Computed values

| compound | system | functional | remark | E_f at the most stable site (q = +1) [eV] | ΔEf(q = -1) at the lowest-energy site, with q = -1 limited to the hydride [eV] | lowest formation energy over all sites for a hydroxyl next to two trapped electrons at charge -1 [eV] |
|---|---|---|---|---|---|---|
| interstitial hydrogen in low-density amorphous InGaZnO4 (5.24 g/cm³) | 168-atom sample no. 1, Fermi level at the conduction band minimum, against ½H2 | HISS | a learned potential made the glass; not checked against measurements | -0.01 | -0.41 | -1.05 |